AuSnAs (R3m) / r2SCAN meta-GGA / density: 7.356 g/cm³ / average distance from each atom to its closest neighbor: 2.484 angstrom / lattice constant a: 4.039 angstrom / cell parameter along the c axis: 18.72 angstrom / mean Sn-site bond distance (CN = 4): 2.620 angstrom
Er₂BiS₂ (I4/mmm, No. 139) / DFT (PBEsol) / density: 7.667 g/cm³ / average distance from each atom to its closest neighbor: 2.842 angstrom / mean S-site bond distance (CN = 4): 2.620 angstrom